{"formula": "Bi3SbTe6", "sg": "R-3m", "case": "point defect F_i, ordered alloy", "xc": "DFT-HSE06", "shortest F–Bi separation, defect charge +1 [Å]": 2.23, "shortest F–Bi separation, defect charge -1 [Å]": 2.51}